Compound, Symmetry, Case, Theory, Result
PtCuAl4, I422, "In dopant on an Al site (In_Al), 6.25% In substitution", GGA-PBEsol, density of states within about 0.4 eV of the Fermi level 0.377 states/eV per atom
ZrO2, P42/nmc, "Y dopant on a Zr site (Y_Zr), on 1 of 8 sublattice sites", r²SCAN, lattice constant a 3.644 Å; lattice constant c 5.213 Å; mean distance from the doped site to its 4 nearest neighbours 2.279 Å; change in volume per atom 2.031 %